Calculated properties

| formula | symmetry | case | functional | result |
|---|---|---|---|---|
| Ti₄Rb₅O₆F₉ | C2/m, monoclinic | - | HSE06 hybrid DFT | calculated band gap 4.28 eV |
| GaBa₃Se₅(010) | P-1, triclinic | slab: large | the study of adsorption in HSE06+D4 (starting from r2SCAN+rVV10's structures) | adsorption energy of H by HSE06+D4 0.76 eV |
| Ru₅₀Re₉Ca | P-62m, hexagonal | - | DFT (PBEsol) | magnetic moment 0.00 μB/atom |
| LiKO | Pnma, orthorhombic | - | HSE06 hybrid DFT | calculated least direct gap 4.13 eV; density 2.27 g/cm³; energy above competing phases 4 meV/atom |
| TiTa6WP8 | Cmm2 | (001) surface | RPBE | adsorption energy of whole N2 in RPBE -1.55 eV |
| Zn₃Na₄Se₅(001) | Pnma, orthorhombic | - | r2SCAN meta-GGA | surface energy 0.41 J/m2 |
| Hg₂AgSc₅ | I4/mcm, tetragonal | - | r2SCAN meta-GGA | formation energy -0.31 eV/atom |
| Cu₂Te₂Se | P-1, triclinic | - | r2SCAN meta-GGA | shear modulus 17 GPa; Young's modulus 44 GPa |